{"compound": "Sn(OH)3–OZn(OH)(H2O)2 cluster model of an oxide of In, Ga, Zn or Sn (cf. IGZO, ITO) with its Sn–O bond cleaved by HF2⁻ in aqueous solution", "system": "3 additional explicit waters, etchant concentration 1 mol/L, via initial coordination of the entering group to the metal", "method": "r²SCAN-D4/SMD//B3LYP-D4", "remark": "this method missed its lab check; includes the metal's uptake of water; the metal may hold too few waters; forms with a further bridge, which can be much lower, were left out", "ΔG(separated reactants → reactant complex) at 25 °C [kJ/mol]": -113.8}
{"compound": "α-Al2O3", "space_group": "R-3c", "system": "Hf on Al's site next to Zr on Al's site, charge -1, spin 1/2, about C1 symmetry, nucleus: Hf with 6 O at 2.06 to 2.21 Å, part of the defect, 2.56 Å from the atom with the most spin", "method": "PBEsol on HSE06 geometries", "remark": "hardly checked against measurements for such a metal; the orbital term is left out, and may be large; the isotropic part lacks core polarization", "¹⁷⁷Hf isotropic hyperfine parameter a_iso [MHz]": 9.60, "¹⁷⁷Hf anisotropic hyperfine parameter b (A∥ = a + 2b) [MHz]": -8.46}
{"compound": "a-In–Ga–Zn–O with cation ratio In:Ga:Zn = 1:3:6", "system": "O atom (bonded to 1 Ga and 2 Zn; 3.83 Å from the defect) at an O vacancy (charge 0; the missing O was bonded to 1 Ga and 3 Zn; nearest metals Zn at 1.5 Å, Ga at 2.2 Å, Zn at 2.4 Å, Zn at 2.6 Å and Ga at 3.1 Å)", "method": "HSE06 on r²SCAN geometries", "remark": "such values missed their lab check; a learned potential made the glass; it may ionize in a larger cell; the sign means little, as η is near 1", "¹⁷O quadrupolar coupling constant C_Q [MHz]": -4.98}
{"compound": "a-In–Ga–Zn–O with cation ratio In:Ga:Zn = 10:1:1", "system": "In atom (bonded to 5 O at 2.03 to 2.22 Å), pristine structure from quench run 5", "method": "LAK on r²SCAN geometries", "remark": "such values missed their lab check, which had only other elements; a learned potential made the glass", "¹¹⁵In quadrupolar coupling constant C_Q [MHz]": 197}